{"formula": "the reaction MoO2(HCl)NCl* → MoO2NCl* + HCl* on Mo/N-terminated β-Mo2N(001)", "xc": "harmonic transition-state theory on rev-vdW-DF2", "remark": "this method missed its lab check on barriers; only an estimate, as no saddle converged", "log10 of the forward rate constant in s⁻¹ (200 °C)": 9.9, "log10 of the forward rate constant in s⁻¹ (300 °C)": 10.2, "log10 of the forward rate constant in s⁻¹ (400 °C)": 10.5, "log10 of the backward rate constant in s⁻¹ (300 °C, per site at unit coverages)": 8.3}
{"formula": "the reaction C2H2* → CHC* + H* on Al/Ni-terminated NiAl(110) precovered with 12.8 Al per nm²", "case": "0.94 nm² cell", "xc": "harmonic transition-state theory on optB88-vdW//rev-vdW-DF2", "remark": "the same calculation in rev-vdW-DF2 missed its lab check on clean surfaces' barriers; the barrier may be too high, as the path starts above the reactants' lowest state", "log10 of the forward rate constant in s⁻¹ (200 °C)": -0.8, "log10 of the forward rate constant in s⁻¹ (300 °C)": 1.7, "log10 of the forward rate constant in s⁻¹ (400 °C)": 3.4, "log10 of the reaction probability per collision from the gas (300 °C)": 0.0}
{"formula": "decomposition of surface-bound ZnCl2 to surface-bound ZnCl and chlorine adatom on Ir(111)", "xc": "rev-vdW-DF2", "Zn-Cl distance in the transition state (breaking bond) [Å]": 3.54, "magnitude of the transition state's imaginary frequency (rigid slab) [cm-1]": 29, "net Bader charge on the adsorbate in the transition state [e]": -0.15, "zero-point correction to the forward barrier [eV]": -0.01}
{"formula": "N dangling bond (backed by two Ga and one Al) near the interface of SiO2 on the polar faces of Al0.25Ga0.75N", "case": "1.1 Å into the Al0.25Ga0.75N from interface 2, the N face, (000-1), of Al0.25Ga0.75N against SiO2", "xc": "HSE06 hybrid DFT", "remark": "one site in one model; this method failed its lab check on Si and SiC", "transition level above valence band of Al0.25Ga0.75N (0/-1) [eV]": 1.75, "transition level below conduction band of Al0.25Ga0.75N (0/-1) [eV]": 1.97, "transition level above valence band of amorphous SiO2 (0/-1) [eV]": 2.63, "transition level below conduction band of amorphous SiO2 (0/-1) [eV]": 4.84}
{"formula": "perovskite SrTiO3 with 4 Zr for Ti in 8 formula units", "case": "one quasi-random cell, stress-free, space group Cc", "xc": "r2SCAN+rVV10", "remark": "not checked against measurements", "share of O in the valence band edge": 0.98, "share of Ti in the conduction band edge": 0.83, "share of Zr in the conduction band edge": 0.08, "share of O in the conduction band edge": 0.07}
{"formula": "pair of neutral N and Cr atoms in vacuum", "case": "lowest electronic state found, relative to the separate atoms", "xc": "scalar-relativistic PBE0", "remark": "not checked against measurements", "interaction energy (0.8 Å apart) [eV]": 57.17, "interaction energy (0.9 Å apart) [eV]": 30.07, "interaction energy (1 Å apart) [eV]": 15.09, "interaction energy (1.1 Å apart) [eV]": 6.447, "interaction energy (1.2 Å apart) [eV]": 1.408, "interaction energy (1.3 Å apart) [eV]": -1.373}
{"formula": "rupture of the Si–N linkage of Si(NH2)3–N(SiH3)2 (a molecular model of silicon nitride) by HF and H3O⁺ acting together in water", "case": "3 further explicit waters, etchant at 1 mol/L, its parts already together, associative path", "xc": "ωB97M-V/SMD//B3LYP-D4", "remark": "this method missed its lab check; probably overstates the barrier, as another protonated group would leave first; ωB97M-V's Si-N barriers are far below those from measured etch rates", "Gibbs energy barrier at 25 °C (largest rise from the reactants or any minimum reached first) [kJ/mol]": 84.7, "log10 of the Eyring rate per bond in s⁻¹ (25 °C, 1 mol/L of preassociated etchant)": -2.1}
{"formula": "the gas-phase reaction SiH2(NEt2)2 → SiH(NEt2)2 + H", "xc": "a collision-limit estimate on PBE0-D3(BJ)", "remark": "not checked against measurements", "log10 of an upper bound on the high-pressure rate constant in s⁻¹ (200 °C)": -23.7, "log10 of an upper bound on the high-pressure rate constant in s⁻¹ (300 °C)": -16.7, "log10 of an upper bound on the high-pressure rate constant in s⁻¹ (400 °C)": -11.7}